Calculated properties

VNbO4 (I41/a), (001) surface plane, 12.6 Å thick film by r²SCAN => ionization energy 4.95 eV
CdHgZn2Te2Se2 (Pm) by Stillinger-Weber (force field) => B0 57 GPa
L10 AuCu (P4/mmm), Mn substituting for Cu, 1 in 16 by HSE => average DOS within approximately ±0.4 eV of the Fermi level 0.247 states/eV per atom, spin polarization near EF -5.61 %, net μ_spin per cell 4.584 μB, max. atomic spin moment ms 4.504 μB
Ba5Ge2Bi (Fmmm), As_Ge center, on 1 of 8 sublattice sites by r2SCAN+SOC => average DOS within approximately ±0.4 eV of the Fermi level 0.393 states/eV per atom